Simulation summary

| Crystal | Space group | Functional | Result |
|---|---|---|---|
| Al7Ag4Ca3 | C2/m, #12 | r2SCAN meta-GGA | bulk modulus 70 GPa |
| WSr3N3 | P63/m, #176 | r2SCAN meta-GGA | shear modulus 33.1 GPa; Young's modulus 84.1 GPa; Poisson ratio 0.27; density 5.56 g/cm³; hydrostatic bulk modulus 60.9 GPa; universal anisotropy index 0.09 |
| Sn4RhFeCa2 | Amm2, #38 | r2SCAN meta-GGA | states at Fermi level with spin-orbit coupling 0.36 per eV per atom |
| ZnAu2Pd2La | Cmmm, #65 | r2SCAN meta-GGA | width of hyperbolic range 0.00 eV; mean interband ε2 from 800 to 2500 nm 31 |
| K2Hf(BO3)2 | R-3m | r2SCAN meta-GGA | quadrupole coupling size (Hf) 293 MHz; highest NQR line (Hf) 62.7 MHz; field gradient Vzz (B) 2.70 ×10²¹ V/m²; field gradient's asymmetry (B) 0.00; quadrupole coupling size (B) 2.65 MHz; highest NQR line (B) 1.33 MHz |
| Ga2VTa3C2 | P3m1, #156 | r2SCAN meta-GGA | electrons per atom (filled shells, Ta 5d) 3.9; band centre from the Fermi level (filled shells, Ta 5d) -3.70 eV; electrons per atom (filled shells, V 3d) 3.9; band centre from the Fermi level (filled shells, V 3d) -2.56 eV; electrons per atom (filled shells, Ga 4s) 1.1; band centre from the Fermi level (filled shells, Ga 4s) -6.80 eV |
| MgSrBaTeO6 | F-43m, #216 | r2SCAN meta-GGA | shear modulus 86.0 GPa; Young's modulus 212 GPa; Poisson ratio 0.23; density 6.05 g/cm³; hydrostatic bulk modulus 131 GPa; universal anisotropy index 0.19 |
| AuMgBa2 | P4/mmm, #123 | r2SCAN meta-GGA | unscreened plasma energy of free electrons 4.15 eV; least unscreened plasma energy over polarisations 4.05 eV; lowest plasmon 8.38 eV; sunlight absorbed by an opaque piece 43 %; daylight through a 10 nm film 36 %; width of hyperbolic range 0.00 eV |
| MnYSi | Pnma, #62 | r2SCAN+SOC | magnetic anisotropy constant 0.057 MJ/m³; magnetic anisotropy energy 0.020 meV per magnetic atom |
| AuAg5F8 | I-4, #82 | HSE06 hybrid DFT | computed band gap 1.69 eV |
| MnCr3Ti2 | R-3m, #166 | r2SCAN meta-GGA | largest spin moment within a sphere 1.48 μB |
| SnCoF6 | R-3, #148 | r2SCAN+U | net moment 0.00 μB/atom |
| K2HoErTe4 | P2/m | r2SCAN+rVV10 | electron density of states mass 1.3 m_e; effective density of conduction states at 300 K 3.6e+19 per cm³; distance to the next conduction band 0.00 eV; hole mass 0.51 m_e; hole density of states mass 0.99 m_e; effective density of valence states at 300 K 2.5e+19 per cm³ |
| C13H10Cl2N2O | C2/c, #15 | r2SCAN+rVV10 shifted to the HSE06 gap | refractive index at long wavelengths 1.81; electronic permittivity 3.28; refractive index at 589 nm 1.86; birefringence at long wavelengths 0.341; birefringence at 589 nm 0.390; Abbe number 21 |
| TiScAs2 | R-3m, #166 | r2SCAN meta-GGA | volume 18.8 Å³/atom |
| AgSb | P-1, #2 | r2SCAN meta-GGA | reflectance (450 nm) 59 %; reflectance (550 nm) 58 %; reflectance (633 nm) 56 %; reflectance (650 nm) 56 % |